When β-strontium uranate is calculated with DFT (PBEsol), the ρ_calc is 7.35 g/cm3 and the formation energy ΔEcp relative to the most competing phases is 40 meV/atom. When MgIn2O4 [P4122] is calculated with r2SCAN meta-GGA, the ρ_calc is 6.05 g/cm3, the formation energy ΔEcp relative to the most competing phases is 27 meV/atom and the cohesive energy is 4.69 eV per atom. When Li2ZrN2 [P-3m1] is calculated with DFT-LDA, the ρ_calc is 4.58 g/cm3 and the formation energy ΔEcp relative to the most competing phases is -120 meV/atom. We ran r2SCAN meta-GGA on Be2Ge2AsP3 [C2] and found that its ρ_calc is 3.81 g/cm3, its formation energy ΔEcp relative to the most competing phases is 4 meV/atom and its cohesive energy is 3.86 eV per atom. We ran r2SCAN meta-GGA on ZnK2Ge2O6 [#20] and found that its ρ_calc is 3.78 g/cm3, its formation energy ΔEcp relative to the most competing phases is -17 meV/atom and its cohesive energy is 4.45 eV per atom. We ran r2SCAN meta-GGA on Pt2Sr3 [#148] and found that its ρ_calc is 7.29 g/cm3, its formation energy ΔEcp relative to the most competing phases is -13 meV/atom, its cohesive energy is 4.16 eV per atom and its Fermi-level density of states is 0.39 per eV per atom. When Ir11W [#164] (non-spin-polarized) is calculated with r2SCAN meta-GGA, the ρ_calc is 22.23 g/cm3, the cohesive energy is 7.29 eV per atom and the Fermi-level density of states is 0.772 per eV per atom. We ran r²SCAN+rVV10 on NaCsSe [#129] and found that its ρ_calc is 3.97 g/cm3, its formation energy ΔEcp relative to the most competing phases is -53 meV/atom and its cohesive energy is 2.88 eV per atom.